Relaxed structures from a DFT study of N on C's site at the perfect screw dislocation in SiC (F-43m)

They can include metastable forms and reference structures, such as a clean host or a free molecule. Learned potentials proposed many of the starting structures, and made any amorphous part.

The defect in the dipole's cell (C287NSi288, net moment 1 μB), relaxed in r2SCAN:
576
Lattice="16.3671 -15.1168 1.5399 15.8743 15.1168 -1.5401 0 0 12.3218" pbc="T T T"
Si 23.153 7.868 -0.747
C 10.64 7.193 -0.573
C 21.36 7.273 -0.591
Si 10.642 5.307 -0.522
Si 12.422 7.831 -0.465
Si 19.551 10.426 -0.46
C 14.235 4.707 -0.383
C 19.582 4.756 -0.44
Si 16.01 5.357 -0.378
C 16 7.243 -0.41
Si 17.779 7.891 -0.44
C 12.419 9.716 -0.436
C 17.771 9.779 -0.398
Si 14.193 10.366 -0.365
Si 14.262 2.821 -0.274
C 14.174 12.251 -0.253
Si 15.936 12.91 -0.222
C 10.921 -0.393 0.047
Si 26.054 0.256 0.005
Si 31.334 0.305 0.016
C 15.877 14.796 -0.028
Si 4.422 0.369 0.068
Si 23.041 0.467 0.078
C 19.77 -2.809 0.308
Si 10.876 -2.282 0.295
C 4.373 2.249 0.298
Si 27.692 2.789 0.338
Si 21.545 -2.156 0.366
C 25.917 2.132 0.444
C 9.127 -2.991 0.523
Si 6.146 2.869 0.503
Si 9.095 -4.819 0.601
C 6.142 4.755 0.582
C 23.403 -5.346 0.666
Si 24.063 5.346 0.698
C 24.065 7.232 0.74
C 7.284 -5.364 0.842
Si 7.937 5.339 0.814
C 7.943 7.226 0.77
Si 25.198 -4.761 0.921
C 22.257 4.793 0.926
Si 9.741 7.819 0.931
C 25.193 -2.874 1.01
Si 22.253 2.939 1.013
Si 20.462 7.908 0.986
C 20.46 9.799 1.034
Si 5.422 -2.136 1.144
C 8.27 -0.462 1.121
C 9.804 2.144 1.073
C 11.552 4.683 1.064
Si 13.331 5.326 1.131
Si 18.684 5.382 1.109
C 13.323 7.212 1.093
C 18.679 7.27 1.083
Si 15.1 7.86 1.13
Si 11.523 10.335 1.096
C 3.65 -2.799 1.201
Si 26.967 -2.262 1.229
C 20.493 2.251 1.216
Si 11.575 2.795 1.176
C 16.908 4.736 1.171
C 15.091 9.746 1.167
Si 16.866 10.397 1.169
C 15.163 2.193 1.303
Si 16.929 2.849 1.278
C 16.839 12.284 1.283
C 26.919 -0.38 1.518
C 18.743 -0.292 1.532
Si 1.75 0.339 1.549
Si 9.947 0.266 1.461
Si 15.222 0.306 1.505
Si 20.476 0.359 1.451
C 13.47 -0.351 1.553
C 5.318 -0.256 1.576
Si 28.683 0.278 1.571
C 15.407 -12.924 1.749
Si 13.518 -2.237 1.745
Si 17.174 -12.267 1.772
C 17.081 -2.834 1.765
Si 18.846 -2.175 1.78
C 28.611 2.164 1.819
Si 3.474 2.876 1.84
C 17.153 -10.38 1.878
Si 13.576 -9.793 1.918
Si 18.93 -9.733 1.94
Si 15.346 -7.257 1.919
C 15.336 -5.371 1.881
Si 17.111 -4.72 1.879
C 11.754 -2.889 1.851
C 11.796 -10.437 1.986
C 13.567 -7.905 1.955
C 18.925 -7.846 1.966
C 20.707 -5.315 2.014
Si 11.764 -4.774 1.957
C 22.507 -2.787 2.044
Si 8.181 -2.25 2.009
Si 9.985 -7.287 2.122
Si 20.709 -7.206 2.062
C 9.986 -5.408 2.121
Si 22.5 -4.693 2.141
Si 6.997 0.445 2.106
C 7.052 2.309 2.096
Si 24.985 2.817 2.114
C 24.98 4.703 2.169
Si 23.155 7.881 2.334
Si 6.377 -4.695 2.445
C 8.858 4.696 2.428
C 26.115 -5.426 2.473
C 6.386 -2.794 2.539
C 23.175 2.343 2.518
Si 8.859 2.804 2.493
Si 21.357 5.405 2.505
C 10.641 7.196 2.514
C 21.36 7.284 2.494
Si 24.308 -2.255 2.565
Si 23.071 0.482 2.552
C 19.579 4.763 2.642
Si 10.646 5.311 2.562
Si 12.423 7.831 2.618
Si 17.778 7.889 2.641
C 12.419 9.716 2.648
Si 19.549 10.42 2.621
C 27.888 -2.899 2.747
C 14.231 4.702 2.698
Si 16.007 5.354 2.703
C 15.999 7.241 2.67
C 17.769 9.776 2.683
Si 14.193 10.366 2.718
Si 2.729 -2.175 2.807
Si 29.648 -2.24 2.849
C 12.48 2.16 2.78
C 17.825 2.227 2.839
Si 14.254 2.814 2.808
Si 19.59 2.879 2.75
C 14.174 12.252 2.831
Si 15.936 12.911 2.863
C 21.41 -0.256 3.027
Si 12.533 0.278 3.043
Si 17.858 0.34 3.035
C 10.73 -0.376 3.132
C 29.614 -0.354 3.051
C 2.631 -0.292 3.056
C 16.116 -0.322 3.073
Si 26.078 0.268 3.147
Si 31.357 0.307 3.089
Si 4.365 0.36 3.14
C 15.877 14.797 3.062
C 18.075 -12.891 3.29
Si 14.506 -12.299 3.327
C 14.417 -2.866 3.301
Si 16.178 -2.207 3.269
C 14.48 -10.411 3.434
Si 16.256 -9.761 3.428
C 18.015 -5.337 3.446
Si 14.439 -4.751 3.413
C 19.768 -2.798 3.386
Si 10.834 -2.252 3.375
Si 21.539 -2.136 3.443
C 4.371 2.251 3.379
Si 27.702 2.796 3.421
C 19.827 -10.357 3.487
C 16.246 -7.873 3.46
Si 12.671 -7.284 3.513
Si 18.025 -7.226 3.489
C 12.666 -5.4 3.483
Si 19.796 -4.691 3.508
C 24.387 -0.456 3.452
C 25.93 2.147 3.528
Si 10.896 -9.804 3.572
Si 21.607 -9.726 3.626
C 10.89 -7.923 3.618
C 21.607 -7.845 3.635
C 9.046 -2.82 3.599
Si 6.136 2.924 3.594
C 23.407 -5.363 3.743
Si 9.065 -4.743 3.679
C 6.138 4.784 3.669
Si 23.4 -7.248 3.793
Si 24.056 5.346 3.778
C 24.062 7.233 3.818
C 7.28 -5.344 3.923
Si 7.941 5.346 3.896
C 7.944 7.231 3.852
Si 25.22 -4.822 3.982
C 22.254 4.776 4.01
Si 9.74 7.824 4.022
C 25.252 -2.991 4.054
Si 22.255 2.898 4.091
C 11.546 4.673 4.148
Si 20.458 7.908 4.071
C 20.453 9.793 4.119
Si 5.423 -2.157 4.223
C 9.785 2.117 4.177
Si 13.329 5.321 4.214
Si 18.681 5.383 4.192
C 13.322 7.209 4.175
C 18.677 7.269 4.166
Si 15.101 7.858 4.212
C 15.093 9.745 4.249
Si 11.522 10.334 4.182
C 3.65 -2.809 4.281
Si 27.003 -2.285 4.295
C 20.486 2.253 4.291
Si 11.566 2.78 4.265
C 16.907 4.736 4.253
Si 16.868 10.398 4.25
C 15.162 2.193 4.382
Si 16.927 2.85 4.359
C 16.842 12.285 4.364
Si 20.505 0.367 4.517
C 13.468 -0.354 4.604
C 27.045 -0.397 4.558
C 5.258 -0.29 4.634
C 18.753 -0.285 4.603
Si 1.755 0.34 4.643
Si 15.217 0.306 4.57
Si 28.743 0.275 4.637
Si 6.979 0.418 4.622
Si 9.9 0.241 4.719
C 15.415 -12.923 4.829
C 17.082 -2.831 4.848
Si 13.513 -2.24 4.814
Si 17.179 -12.267 4.852
C 11.75 -2.895 4.909
Si 18.846 -2.169 4.859
C 28.622 2.16 4.895
Si 3.475 2.877 4.925
C 17.156 -10.38 4.959
Si 13.579 -9.789 5.001
Si 18.931 -9.735 5.02
C 13.569 -7.902 5.038
C 18.924 -7.849 5.045
Si 15.347 -7.256 5.001
C 15.337 -5.369 4.964
Si 11.762 -4.778 5.026
Si 17.112 -4.719 4.961
C 11.8 -10.432 5.069
Si 20.706 -7.215 5.14
C 20.7 -5.328 5.09
C 22.486 -2.825 5.098
C 24.373 -0.468 5.146
Si 9.982 -7.288 5.185
C 9.982 -5.408 5.171
Si 22.488 -4.713 5.211
C 7.042 2.241 5.155
Si 24.956 2.798 5.18
C 24.968 4.694 5.246
Si 8.174 -2.3 5.267
Si 23.152 7.872 5.416
Si 6.367 -4.708 5.534
Si 24.295 -2.305 5.464
C 8.849 4.692 5.508
C 26.111 -5.418 5.57
C 6.367 -2.821 5.642
C 8.263 -0.47 5.607
C 23.152 2.262 5.578
Si 8.839 2.798 5.572
Si 10.642 5.307 5.644
Si 21.356 5.401 5.58
C 10.64 7.192 5.596
C 21.358 7.279 5.575
C 19.579 4.761 5.724
Si 12.423 7.83 5.699
Si 17.779 7.891 5.723
C 12.42 9.714 5.73
Si 19.551 10.426 5.703
C 27.884 -2.902 5.837
Si 19.592 2.877 5.828
C 14.235 4.707 5.78
Si 16.01 5.357 5.785
C 16.001 7.243 5.752
C 17.771 9.779 5.765
Si 14.193 10.364 5.799
Si 2.734 -2.17 5.889
Si 29.644 -2.242 5.935
C 12.499 2.163 5.863
C 17.825 2.226 5.921
Si 14.262 2.821 5.889
C 14.173 12.249 5.913
Si 15.935 12.909 5.943
Si 26.023 0.236 6.041
C 29.604 -0.357 6.148
C 2.661 -0.286 6.145
C 21.339 -0.302 6.078
Si 12.616 0.278 6.123
Si 17.861 0.34 6.11
Si 23.049 0.438 6.073
C 15.876 14.795 6.141
C 10.922 -0.392 6.209
C 16.107 -0.32 6.155
Si 31.348 0.305 6.181
Si 4.423 0.37 6.231
Si 16.174 -2.206 6.349
C 18.076 -12.89 6.373
Si 14.512 -12.297 6.407
C 14.409 -2.862 6.382
C 14.483 -10.411 6.514
Si 16.257 -9.761 6.508
C 16.247 -7.875 6.54
C 18.015 -5.341 6.527
Si 14.434 -4.749 6.494
C 19.764 -2.812 6.464
Si 10.877 -2.281 6.457
Si 21.532 -2.156 6.504
C 4.374 2.251 6.46
Si 27.684 2.776 6.489
C 19.828 -10.355 6.57
Si 12.665 -7.282 6.594
Si 18.025 -7.228 6.569
C 12.658 -5.395 6.564
Si 19.794 -4.698 6.586
C 25.899 2.113 6.579
Si 10.886 -9.805 6.651
Si 21.607 -9.717 6.717
C 10.88 -7.914 6.698
C 21.608 -7.836 6.719
C 9.127 -2.99 6.685
Si 6.147 2.871 6.665
C 6.143 4.758 6.743
C 23.403 -5.346 6.821
Si 9.095 -4.818 6.763
Si 23.402 -7.238 6.875
Si 24.062 5.345 6.858
C 7.942 7.234 6.931
C 24.064 7.231 6.901
C 7.284 -5.361 7.004
Si 7.938 5.343 6.975
Si 25.195 -4.754 7.053
C 25.187 -2.853 7.105
C 22.26 4.781 7.086
Si 9.735 7.837 7.091
C 9.804 2.145 7.235
Si 22.264 2.919 7.156
C 11.552 4.685 7.228
C 18.68 7.27 7.247
Si 20.463 7.908 7.152
C 20.46 9.798 7.198
Si 5.422 -2.136 7.307
C 8.27 -0.461 7.282
Si 11.575 2.796 7.338
C 16.909 4.736 7.335
Si 13.331 5.327 7.294
Si 18.684 5.383 7.273
C 13.323 7.213 7.257
Si 15.101 7.86 7.293
C 15.091 9.746 7.33
Si 11.517 10.346 7.255
Si 16.865 10.397 7.332
C 3.651 -2.799 7.364
Si 26.969 -2.259 7.363
C 20.497 2.247 7.37
Si 16.93 2.85 7.442
C 16.838 12.283 7.446
C 15.164 2.193 7.467
C 26.885 -0.383 7.613
Si 9.947 0.266 7.623
Si 20.484 0.355 7.594
C 13.471 -0.351 7.718
C 5.318 -0.256 7.739
C 18.75 -0.294 7.693
Si 1.75 0.339 7.714
Si 15.223 0.307 7.671
Si 28.663 0.272 7.703
C 15.412 -12.923 7.912
Si 17.177 -12.266 7.934
C 17.084 -2.834 7.927
Si 13.518 -2.237 7.908
Si 18.851 -2.177 7.941
C 17.155 -10.379 8.04
C 15.336 -5.371 8.042
Si 17.112 -4.721 8.041
C 11.754 -2.89 8.013
C 28.599 2.155 7.973
Si 3.474 2.877 8.002
C 11.791 -10.445 8.143
Si 13.574 -9.797 8.078
Si 18.931 -9.732 8.101
C 13.566 -7.908 8.116
C 18.927 -7.844 8.126
Si 15.345 -7.259 8.08
Si 11.764 -4.774 8.119
Si 20.711 -7.204 8.222
C 20.71 -5.312 8.172
C 22.518 -2.778 8.19
Si 8.181 -2.249 8.171
Si 9.984 -7.288 8.284
C 9.985 -5.409 8.283
Si 22.503 -4.688 8.297
Si 6.998 0.446 8.267
C 7.053 2.31 8.257
Si 24.978 2.801 8.256
C 24.979 4.691 8.324
Si 23.109 0.436 8.48
Si 23.156 7.876 8.496
C 26.101 -5.395 8.629
Si 6.377 -4.696 8.607
Si 24.317 -2.24 8.632
C 8.858 4.7 8.589
C 6.386 -2.794 8.701
C 23.191 2.285 8.656
Si 8.859 2.807 8.654
Si 10.644 5.318 8.722
Si 21.364 5.39 8.666
C 10.637 7.209 8.673
C 21.363 7.274 8.657
C 19.584 4.758 8.804
C 15.999 7.241 8.832
Si 12.421 7.838 8.778
Si 17.778 7.888 8.803
C 12.413 9.724 8.808
C 17.77 9.775 8.844
Si 19.549 10.42 8.783
C 27.87 -2.888 8.904
C 12.48 2.16 8.942
Si 19.6 2.873 8.91
C 14.231 4.702 8.86
Si 16.008 5.354 8.865
Si 14.189 10.369 8.878
Si 2.728 -2.175 8.97
Si 29.634 -2.238 9.009
N 24.439 -0.516 9.012
C 17.833 2.225 9.001
Si 14.255 2.815 8.97
C 14.164 12.255 8.991
Si 15.929 12.911 9.023
C 29.578 -0.354 9.208
C 2.629 -0.292 9.22
C 16.127 -0.321 9.237
C 21.474 -0.256 9.16
Si 12.533 0.278 9.206
Si 17.874 0.339 9.201
C 15.865 14.796 9.221
C 10.73 -0.376 9.294
Si 26.01 0.227 9.252
Si 31.336 0.305 9.25
Si 4.364 0.36 9.303
Si 16.183 -2.207 9.431
C 18.075 -12.891 9.453
Si 14.498 -12.304 9.485
C 14.42 -2.867 9.463
C 19.782 -2.795 9.545
Si 10.834 -2.253 9.537
C 4.371 2.251 9.54
C 14.475 -10.415 9.594
C 19.828 -10.355 9.649
Si 16.253 -9.763 9.589
C 16.245 -7.874 9.621
Si 18.026 -7.225 9.65
C 12.666 -5.403 9.644
C 18.019 -5.336 9.607
Si 14.439 -4.752 9.574
Si 21.561 -2.132 9.6
Si 27.68 2.772 9.577
Si 10.892 -9.813 9.73
Si 12.669 -7.288 9.674
Si 19.802 -4.688 9.669
C 25.893 2.104 9.675
Si 21.608 -9.722 9.788
C 10.889 -7.929 9.778
C 21.609 -7.839 9.796
Si 9.065 -4.745 9.84
C 9.046 -2.821 9.761
Si 6.136 2.926 9.755
C 6.138 4.787 9.83
C 23.405 -5.349 9.904
Si 24.06 5.332 9.938
Si 23.401 -7.237 9.955
C 7.943 7.238 10.012
C 24.063 7.223 9.978
C 7.28 -5.347 10.085
Si 25.204 -4.775 10.14
Si 7.941 5.35 10.057
C 25.216 -2.912 10.198
Si 22.277 2.853 10.249
C 22.267 4.743 10.168
Si 9.735 7.84 10.179
Si 20.459 7.904 10.23
C 9.784 2.118 10.337
C 11.546 4.675 10.306
C 13.321 7.211 10.334
C 18.678 7.266 10.326
C 20.453 9.79 10.278
Si 11.515 10.345 10.343
C 3.65 -2.81 10.442
Si 5.423 -2.158 10.384
Si 11.565 2.781 10.425
C 16.908 4.735 10.413
Si 13.328 5.322 10.373
Si 18.684 5.38 10.351
Si 15.1 7.86 10.371
C 15.091 9.747 10.407
Si 16.867 10.398 10.41
Si 26.98 -2.267 10.458
C 15.165 2.193 10.543
C 20.501 2.244 10.451
Si 16.931 2.849 10.519
C 16.841 12.286 10.523
C 26.957 -0.387 10.718
Si 15.22 0.305 10.731
Si 20.558 0.367 10.67
C 13.471 -0.355 10.764
C 5.259 -0.291 10.795
C 18.79 -0.285 10.764
Si 1.747 0.339 10.803
Si 28.691 0.273 10.793
Si 6.979 0.418 10.783
Si 9.9 0.241 10.88
C 15.405 -12.925 10.989
Si 17.173 -12.269 11.013
C 17.09 -2.83 11.008
Si 13.514 -2.24 10.975
Si 18.86 -2.169 11.021
C 17.153 -10.382 11.119
C 15.338 -5.37 11.125
Si 17.114 -4.718 11.122
C 11.75 -2.897 11.069
C 28.606 2.158 11.056
Si 3.472 2.876 11.085
C 11.788 -10.449 11.228
Si 13.571 -9.799 11.161
Si 18.93 -9.734 11.181
C 13.565 -7.909 11.199
C 18.925 -7.848 11.206
Si 15.345 -7.259 11.161
Si 11.762 -4.78 11.187
Si 9.982 -7.293 11.345
Si 20.708 -7.211 11.302
C 9.982 -5.412 11.332
C 20.704 -5.323 11.253
C 22.496 -2.806 11.27
C 7.042 2.241 11.315
Si 22.492 -4.699 11.377
Si 8.174 -2.301 11.428
Si 24.96 2.778 11.356
C 24.97 4.68 11.409
C 26.099 -5.391 11.728
Si 6.367 -4.71 11.695
Si 24.297 -2.281 11.689
Si 8.838 2.798 11.732
C 8.849 4.692 11.667
Si 21.36 5.393 11.733
C 6.367 -2.822 11.803
C 8.262 -0.471 11.767
C 23.16 2.246 11.778
C 27.868 -2.889 12
Si 2.733 -2.17 12.048
C 24.443 -0.5 11.975
C 12.498 2.163 12.021
Si 19.597 2.872 11.987
Si 29.633 -2.238 12.096
C 17.829 2.224 12.079
C 29.577 -0.353 12.305
C 2.659 -0.286 12.303
C 16.114 -0.32 12.311
C 21.366 -0.295 12.278
Si 12.615 0.278 12.282
Si 17.872 0.338 12.266
C 18.072 -12.891 12.533
C 14.411 -2.862 12.542
Si 16.177 -2.206 12.508
Si 14.501 -12.301 12.566
C 14.478 -10.414 12.674
C 19.827 -10.356 12.73
Si 16.254 -9.763 12.668
C 16.246 -7.876 12.701
Si 18.025 -7.228 12.73
C 12.658 -5.396 12.725
C 18.016 -5.341 12.688
Si 14.434 -4.749 12.654
Si 19.796 -4.696 12.75
Si 10.885 -9.811 12.813
Si 12.665 -7.284 12.755
Si 21.606 -9.718 12.878
C 10.88 -7.918 12.858
C 21.608 -7.836 12.881
Si 23.401 -7.236 13.038
